compound & space group & case & method & remark & result \\
\hline
Hf3S2SeTe3 & R3 & biaxially strained by -3% in the (0001) plane & rVV10 & without LO-TO splitting & highest optical phonon frequency at Γ 284 cm-1 \\
Hf3Mn2In & Cmmm & - & DFT (LDA) & - & cell volume per atom 16.6 A^3/atom \\
GaInSSe & Cm & biaxially strained by -2.25% in the (001) plane & r2SCAN+D3(BJ) & - & calculated band gap Eg 1.69 eV \\
AlB2N3 & Cm & under 2.5 GPa pressure & DFT-HSE06 & - & calculated band gap Eg 3.99 eV \\
cesium silver rhodium chloride Cs2AgRhCl6 & P-3m1 & biaxially strained by +2% in the (10-10) plane & DFT (LDA) & - & calculated band gap Eg 1.26 eV \\
barium aluminum selenide BaAl2Se4 & Cccm & - & DFT-r2SCAN & - & heat of formation -1.53 eV atom⁻¹ \\
scandium aluminum nitride ScAl5N6 & P3m1 & biaxially strained by +1.5% in the (0001) plane & r2SCANh & - & calculated minimum vertical band gap 4.191 eV \\
calcium magnesium telluride Ca4MgTe5 & R-3m & - & DFT-HSE06 & - & calculated minimum vertical band gap 3.198 eV; direction-averaged hole mass mh (harmonic mean) 0.375 m0 \\
MoAu5 intermetallic & Cmmm & - & DFT-HSE06 & not the ground state & cell volume per atom 17.7 A^3/atom \\
cesium potassium iodide Cs2KI3 & P-3m1 & - & DFT-PBEsol & - & bulk modulus B0 11 GPa \\
lead mercury zinc sulfide Pb2Hg2ZnS5 & I-4m2 & at the lattice parameters of Cd2Hg2ZnS5 & DFT-r2SCAN & - & lowest zone-center optical phonon frequency (negative if imaginary) -78.06 cm-1 \\
Sn6STe5 & P-3m1 & under 2 GPa pressure & DFT-r2SCAN & - & volume change -4.013 % \\
RuMnCo2Sc2Ge4 & C222 & - & DFT (LDA) & not the ground state & net magnetic moment μ 0.08 μ_B/atom \\
Ge2Te2SSe & Cm & - & rVV10 & - & heat of formation -0.08 eV atom⁻¹ \\
MoNb6Pd intermetallic & I4/mmm & - & DFT-HSE06 & - & lowest zone-center optical phonon frequency (negative if imaginary) 126.5 cm-1 \\
RhNi7 intermetallic & Fm-3m & - & DFT-PBEsol & - & elastic stiffness coefficient c44 150.5 GPa; highest spin magnetic moment among all atomic sites 0.788 Bohr magnetons; Voigt-Reuss-Hill Poisson ratio ν_VRH 0.296; polycrystalline longitudinal sound velocity 6.217 km/s; vt (polycrystal) 3.346 km/s; Debye temperature from elastic constants 501.8 K \\
Ca5VO6 & C2/m & -1% uniaxial strain along [010] & DFT-HSE06 & not the ground state & longest V–X distance (X = first-shell neighbor) 2.277 angstrom; average Poisson strain 0.228 % \\
Bi4SeTe5 & R-3m & ε_[1-100] = -1.6%, uniaxial & rVV10 & - & cell volume per atom 34.9 A^3/atom \\
RuCo2Al3 intermetallic & P4/mmm & - & MS-PBEl & - & DOS near EF (about ±0.2 eV) 0.328 states/eV per atom \\
Ta4Mo3 & P6/mmm & - & HSE12 & - & DOS near EF (about ±0.4 eV) 0.558 states/eV per atom \\
B20 ruthenium monosilicide & - & -3% biaxial (111) strain at constant perpendicular cell length & DFT-r2SCAN & - & energy difference ΔE with respect to the unstrained lattice 44.44 meV atom⁻¹; avg. in-plane stress (+ = tension) -19.36 GPa \\
PoGa2S4 & I4/m & biaxially strained by +2.4% in the (001) plane & DFT-r2SCAN & - & cell volume per atom 26.0 A^3/atom \\
SrMgGaAl2 intermetallic & Imm2 & - & DFT-PBEsol & - & polycrystalline longitudinal sound velocity 5.513 km/s; vt (polycrystal) 3.401 km/s; Debye temperature from elastic constants 396.5 K \\
VClBr3 & Pmn21 & under 4 GPa pressure & rVV10 & without LO-TO splitting & highest optical phonon frequency at Γ 460 cm-1 \\
Zr4AgAl3 & Pmmm & - & DFT-HSE06 & without LO-TO splitting & highest optical phonon frequency at Γ 306 cm-1 \\
CaHfSb2 & R3m & - & AM05 & - & bulk modulus B0 60 GPa \\
Sc2ZrTiAg8 intermetallic & I4/mmm & - & DFT-r2SCAN & - & lowest zone-center optical phonon frequency (negative if imaginary) 24.82 cm-1 \\
HfNbC2 & R-3m & +3% biaxial strain in the (11-20) plane & MGGAC & - & calculated band gap Eg 0.00 eV \\
cesium palladium cobalt sulfide Cs2Pd2CoS4 & Fmmm & - & N12 & - & heat of formation -0.67 eV atom⁻¹ \\
SrBi2O4 & R-3m & +1.5% uniaxial strain along [11-20] & rVV10 & - & calculated minimum vertical band gap 2.526 eV \\
Li2CdPbBr6 & R3 & - & TASK & - & direction-averaged hole mass mh (harmonic mean) 1.663 m0 \\
calcium palladium silver phosphide Ca2PdAgP2 & P-6m2 & - & MS1 & - & heat of formation -0.87 eV atom⁻¹ \\